Calculated properties

Formula, Case, Method, Remark, Result
β-Si₃N₄(101̄0) with surface group densities of 4.5 nm⁻² for NH₂ and 4.5 nm⁻² for NH, "etch step (*N)SiF3 + H2O(g) → *NH + SiF3(OH)(g) (H2O breaking the last Si-N back bond; once the site has reacted with 2 HF; the site also has a dative bond to *NH2), 1.32 nm² slab model", rev-vdW-DF2//r2SCAN+rVV10, not checked against measurements, E_ads = E(surface + reactant) − E(surface) − E(reactant) -0.62 eV; ΔE_rxn with reactants and products at infinite separation -0.05 eV
α-cristobalite SiO₂(101) slab with 4.9 single Si–OH groups per square nanometer of surface, "reaction O-Si(SiCl3)Cl2* + NH3 → O-SiCl2(NH2)* + SiHCl3 (co-reactant's ligand exchange; following O-H* + Si2Cl6 → O-Si(SiCl3)Cl2* + HCl; the grafted Si is bonded to one O of the surface; SiCl3 = trichlorosilyl), lateral cell size 1.63 nm²", HSE06-D3(BJ)//r2SCAN+rVV10 with a CCSD(T) cluster correction, not checked against measurements, "E(pre-reaction complex) − E(surface) − E(gas-phase reactant) -0.57 eV; reaction energy with reactants and products at infinite separation -0.57 eV; reaction energy ΔE from non-interacting reactants to adsorbed products, desorption not included -1.12 eV; energy of desorption of the volatile reaction product 0.54 eV"
GaN(101̄0) surface with one NH₂ bonded to each topmost Ga atom and one H to each topmost N atom, "reaction N-H* + AlMe3 → N-AlMe2* + CH4 (first ligand exchange), lateral cell size 0.99 nm²", rev-vdW-DF2//r2SCAN+rVV10, not checked against measurements, "E(pre-reaction complex) − E(surface) − E(gas-phase reactant) -1.35 eV; reaction energy with reactants and products at infinite separation -1.92 eV; reaction energy from separated reactants to separated products at the most favorable site found -2.35 eV; reaction energy ΔE from non-interacting reactants to adsorbed products, desorption not included -2.06 eV; energy of desorption of the volatile reaction product 0.14 eV"
Ge(111) covered by 1 ML Br (one per top Ge atom), "etch step (*Ge)3GeBr + H2O(g) → (*Ge)3Ge(OH) + HBr(g) (H2O replacing Br), A = 1.25 nm² per surface cell", r2SCAN+rVV10, not checked against measurements, "E_ads of the reactant prior to reaction (more negative = stronger binding) -0.16 eV; ΔE (separated reactants → separated products) 0.67 eV; final-state energy before desorption, relative to the separated reactants 0.35 eV; energy to desorb the gaseous product 0.31 eV"
clean GaAs(111)B-2×2, "reaction Zn(C2H5)2(g) → ZnC2H5* + C2H5* (dissociative adsorption) at two atoms of one trimer (bare As and bare As), 1.66 nm² cell", r2SCAN+rVV10, not checked against measurements, "adsorption energy before reaction, E(adsorbed) − E(separated) -0.51 eV; reaction energy with the separated reactants as the zero of energy, to the product -1.25 eV"
"hydroxylated (001) surface of monoclinic ZrO₂, bearing 7.5 bridging OH groups per square nanometre", "reaction O-H* + Ta(NtBu)(NEt2)3 → O-Ta(NtBu)(NEt2)2* + HNEt2 (first ligand exchange), lateral cell area of 1.07 nm²", RPBE//r2SCAN+rVV10, not checked against measurements, "adsorption energy before reaction, E(adsorbed) − E(separated) 1.08 eV; energy of the separated products relative to the separated reactants 0.29 eV; reaction energy at the most stable site found, from separated reactants to separated products 0.43 eV; product-complex energy relative to the separated reactants (products adsorbed, not yet desorbed) 1.51 eV; desorption energy of the volatile product -1.22 eV"
F-covered bixbyite In₂O₃(111) with 10.1 F atoms per nm², "etch step HF(g) → F (on 1 In) + H (on 1 O) (HF splitting its H-F bond, starting over In and O), A = 1.78 nm² per surface cell", ωB97M-V//r2SCAN+rVV10, "not checked against measurements; the surface has many forms, and lower ones may exist", E_ads of the reactant prior to reaction (more negative = stronger binding) -1.01 eV; reaction energy with the separated reactants as the zero of energy -0.54 eV
"fluorinated alpha-Al₂O₃(0001), 15.3 F/nm²", "ligand transfer F* + Al(CH3)3 → CH3* + AlF(CH3)2, which hands CH3 to a top Al atom (originally bonded to 3 O and 3 F; already with 2 CH3 in place of as many F), A = 1.37 nm² per surface cell", ωB97M-V//r2SCAN+rVV10, not checked against measurements, E_ads of the reactant prior to reaction (more negative = stronger binding) -0.52 eV
dimerized Si₀.₅Ge₀.₅(100)-(2×1) with all dimer atoms singly capped by chlorine, "etch step (*Si)2GeCl2 + HCl(g) → (*Si)GeCl3 + *SiH (HCl breaking the Ge-Si back bond; once the site has reacted with 1 HCl), at the Ge atom initially bonded to two Cl (2.17, 2.19 Å) and two Si (2.41, 2.43 Å), 2.43 Å bond cleaved, 1.22 nm² surface cell", HSE06-D3(BJ)//r2SCAN+rVV10, not checked against measurements; includes the strain of a crowded layer; one random arrangement of the alloy, E_ads = E(surface + reactant) − E(surface) − E(reactant) -0.21 eV; product energy minus the sum of the isolated reactant energies -0.28 eV
bare Cu(111) surface, "reaction Ta(NMe2)5 → Ta(NMe2)4* + NMe2* (dissociative adsorption), lateral cell area of 0.88 nm²", rev-vdW-DF2//r2SCAN+rVV10, not checked against measurements, "adsorption energy before reaction, E(adsorbed) − E(separated) -1.02 eV; reaction energy with the separated reactants as the zero of energy, to the product -0.35 eV"
"diamond(111) surface with a full monolayer of H, one per top C atom", "etch step (*C)3CH + NF2(g) → (*C)3C• + NHF2(g) (NF2• taking H), 0.88 nm² slab model", RPBE//r2SCAN+rVV10, "not checked against measurements; a state is metallic, and so sensitive to the k-mesh", E_ads = E(surface + reactant) − E(surface) − E(reactant) 0.02 eV
otherwise clean (110)-oriented InAs surface, "reaction AsH3(g) + CH3* → AsH2* + CH4(g) (exchange with a surface group; the molecule's H atom bonds to the surface group's C atom, and the rest of the molecule stays on the surface) at a surface In atom, H on an adjacent As, 1.57 nm² surface cell", r2SCAN+rVV10, not checked against measurements, "adsorption energy before reaction, E(adsorbed) − E(separated) -0.64 eV; energy of the separated products relative to the separated reactants -1.14 eV; product-complex energy relative to the separated reactants (products adsorbed, not yet desorbed) -1.39 eV; desorption energy of the volatile product 0.25 eV"
clean 2×2-reconstructed AlN(0001) with aluminum adatoms, "reaction Zn(C2H5)2(g) → ZnC2H5* + C2H5* (dissociative adsorption; ZnC2H5 goes to the Al adatom and C2H5 to the Al rest atom) at an adatom and the nearest rest atom (bare Al and bare Al), lateral cell size 1.00 nm²", r2SCAN+rVV10, not checked against measurements, E(pre-reaction complex) − E(surface) − E(gas-phase reactant) -0.92 eV; E_rxn of the product vs. separated reactants -2.17 eV
clean InN(000-1)-2×2 with In adatoms, "reaction N2H4(g) → N2H3* + H* (dissociative adsorption; N2H3 goes to the In adatom and H to the N rest atom) at an adatom and the nearest rest atom (bare In and bare N), 1.30 nm² cell", r2SCAN+rVV10, not checked against measurements, "adsorption energy before reaction, E(adsorbed) − E(separated) -1.52 eV; reaction energy with the separated reactants as the zero of energy, to the product -2.50 eV"
bare InP(110), "reaction Zn(C2H5)2(g) → ZnC2H5* + C2H5* (dissociative adsorption; ZnC2H5 goes to the P atom and C2H5 to the In atom) at two top atoms that face each other across a trough (bare In and bare P), lateral cell size 1.47 nm²", r2SCAN+rVV10, not checked against measurements, E(pre-reaction complex) − E(surface) − E(gas-phase reactant) -1.19 eV; E_rxn of the product vs. separated reactants -1.13 eV
"Si(111), with one H on each top Si atom", "etch step Cl2(g) → Cl (on a further Si) + Cl (on a further Si), with the surface's Si-Si and Si-Si parted, and Si-H formed (the first reaction of Cl2 near the Si-Si back bond of (*Si)SiCl3; once the site has reacted with 2 HCl), 1.15 nm² cell", RPBE//r2SCAN+rVV10, not checked against measurements, E_ads of the reactant prior to reaction (more negative = stronger binding) 0.15 eV; reaction energy with the separated reactants as the zero of energy -0.02 eV
hydroxylated rutile SnO₂(110) at terminal and bridging OH coverages of 4.7 and 4.7 per nm², "reaction O-H* + Sn(NEtMe)4 → O-Sn(NEtMe)3* + HNEtMe (first ligand exchange), lateral cell area of 1.29 nm²", r2SCAN+rVV10, not checked against measurements; other bonds change too; sensitive to the slab's thickness, "adsorption energy before reaction, E(adsorbed) − E(separated) -1.07 eV; energy of the separated products relative to the separated reactants -0.98 eV; product-complex energy relative to the separated reactants (products adsorbed, not yet desorbed) -1.99 eV; desorption energy of the volatile product 1.01 eV"
(100) facet of LiF, "ligand transfer F* + Zn(C2H5)2 → C2H5* + ZnF(C2H5), which hands C2H5 to a top Li atom (originally bonded to 5 F), A = 1.18 nm² per surface cell", ωB97M-V//r2SCAN+rVV10, not checked against measurements, E_ads of the reactant prior to reaction (more negative = stronger binding) -0.47 eV; ΔE (separated reactants → separated products) 2.52 eV
adsorbate-free rutile GeO₂(110), "etch step *GeCl2 + HCl(g) → *GeCl2-Cl + H (on 1 O) (HCl splitting its H-Cl bond; once the site has reacted with 2 HCl), 1.07 nm² slab model", RPBE//r2SCAN+rVV10, not checked against measurements; sensitive to the slab's thickness, E_ads = E(surface + reactant) − E(surface) − E(reactant) 0.05 eV
hydroxylated monoclinic HfO₂(1̄11) with 2.3×10¹⁴ cm⁻² terminal and 2.3×10¹⁴ cm⁻² bridging OH groups, "reaction O-H* + ZrCp(NMe2)3 → O-Zr(C5H5)(NMe2)2* + HNMe2 (first ligand exchange), lateral cell area of 1.31 nm²", ωB97M-V//r2SCAN+rVV10, not checked against measurements, "adsorption energy before reaction, E(adsorbed) − E(separated) -1.58 eV; energy of the separated products relative to the separated reactants -0.94 eV; reaction energy at the most stable site found, from separated reactants to separated products -3.46 eV; product-complex energy relative to the separated reactants (products adsorbed, not yet desorbed) -1.87 eV; desorption energy of the volatile product 0.93 eV"